Calculated properties

Within revTPSS, WSO6 (space group P4mm) is found to have a ΔEf of -1.2 eV atom⁻¹.